Calculated properties

formula	space group	system	method	remark	result
orthorhombic SrCuO$_{2}$	-	Mn substituting for Cu, 1 in 8	r2SCAN+rVV10	doubtful: it includes the strain energy of another functional's geometry	substitutional energy -2.51 eV
SiC	Cm	-	LDA	-	electronic DOS in a window of about ±0.4 eV centered on the Fermi energy 0.075 states/eV per atom
calcium niobium boride CaNbB$_{4}$	P6/mmm	(11$\bar{2}$0)-oriented surface, 7.7 Å film	r2SCAN+D3(BJ)	-	work function φ 3.48 eV
Mg6Ga5Al	Immm	(001) surface, 6.4 Å film	HSE06	-	calculated band gap 0.00 eV
calcium metagermanate perovskite	Pnma	Se substituting for O (4-fold site), 1 in 24	PBEsol	-	calculated widest band gap in the vicinity of the Fermi level 1.389 eV; calculated highest occupied to lowest unoccupied eigenvalue gap 1.389 eV
intermetallic Mn$_{3}$Fe$_{4}$	R3	-	PBEsol+DMFT	doubtful: the result may owe much to the strain of another method's geometry	highest long-lived on-site d-electron moment in the paramagnetic (PM) phase 1.707 Bohr magnetons; maximum short-time (τ = 0) d-shell moment 2.571 Bohr magnetons
lanthanum silver silicide La$_{2}$AgSi$_{3}$	Fmmm	neutral Si monovacancy (site 1 of 2), 24-atom cell	PBEsol	-	electronic DOS in a window of about ±0.4 eV centered on the Fermi energy 0.545 states/eV per atom
CdHg2SeO6	P-1	-	HSE06	-	calculated widest band gap in the vicinity of the Fermi level 2.803 eV; calculated highest occupied to lowest unoccupied eigenvalue gap 2.803 eV